DFT results

AlZrHf₂ (space group P4/mmm) was studied in SCAN, where its density of states within about 0.2 eV of the Fermi level equals 0.707 states/eV per atom and its mean Fermi velocity equals 3.070 10⁵ m/s.